Simulation summary

| Compound | Space group | lab value | Functional | Result |
|---|---|---|---|---|
| Cs3Co2O5 | P212121 | - | HSE | volume 20.8 Å³/atom |
| BaU2Po6 | No. 71 | - | GGA-PBE | volume 38.0 Å³/atom |
| Cs2RbIrO6 | Fm-3m | - | GGA-PBEsol | density 5.64 g/cm³ |
| KCaBO3 | No. 15 | - | r²SCAN | formation energy -2.77 eV/atom |
| GdNbN2S | No. 156 | - | GGA-PBE | largest atomic moment 6.74 μB; magnetisation 0.00 T; lead of parallel spins over the best other order -7 meV per magnetic atom |
| CaRhBi | No. 62 | - | r²SCAN | magnetic moment 0.00 μB/atom |
| Sc2ZnGa | No. 225 | - | r²SCAN | formation energy -0.56 eV/atom |
| Hf2Ir2Bi | P4/mbm | - | GGA-PBE | formation energy -0.63 eV/atom |
| SrMg2As2 | I4/mmm | - | HSEsol | calculated band gap 0.87 eV |
| SmAu2Ge2 | No. 139 | - | GGA-PBEsol | energy to lift an f electron into the empty bands, in the Hubbard-I limit 6.4 eV |
| CsCuCl2 | No. 187 | - | GGA-PBE | density 2.34 g/cm³; energy above competing phases 10 meV/atom; cohesive energy 3.02 eV/atom |
| LiF | No. 187 | LiF (Fm-3m): formation enthalpy -616 kJ/mol, or -3.192 eV/atom (298 K) | r²SCAN | formation energy -3.14 eV/atom |
| antiperovskite Sr3SnO | - | - | HSE | magnetic moment 0.00 μB/atom |
| LaBi2O4Cl | No. 123 | - | r2SCAN+rVV10 | volume 17.6 Å³/atom |
| CoPt3O6 | No. 65 | - | r²SCAN | bulk modulus 222 GPa |
| Na2Ba(O2)2 | No. 12 | - | r²SCAN | density 3.99 g/cm³; energy above competing phases 25 meV/atom; cohesive energy 3.78 eV/atom |
| GdThAsO2 | No. 64 | - | r²SCAN | density 8.89 g/cm³; cohesive energy 6.81 eV/atom |
| BaSb3 | C2/m | - | r²SCAN | density 5.83 g/cm³; energy above competing phases -22 meV/atom; states at Fermi level 0.11 per eV per atom |
| TlHgOF3 | No. 129 | - | GGA-PBE | magnetic moment 0.00 μB/atom |
| AuF2 | No. 12 | - | HSE | magnetic moment 0.00 μB/atom |
| Pb2LuTaO6 | No. 146 | - | r²SCAN | magnetic moment 0.00 μB/atom |
| MgZnTe2 | No. 122 | - | an optimally tuned hybrid (PBE-based, with a spin-orbit correction) | calculated excess of the least direct gap over the band gap, by the optimally tuned hybrid 0.00 eV |
| Li3Sr2CaAs3 | No. 187 | - | r²SCAN | calculated band gap 1.37 eV |
| LiMnO2 | No. 14 | LiMnO2 (orthorhombic, Pmmn): density 4.2 g/cm³ | r²SCAN | density 4.29 g/cm³; cohesive energy 4.79 eV/atom |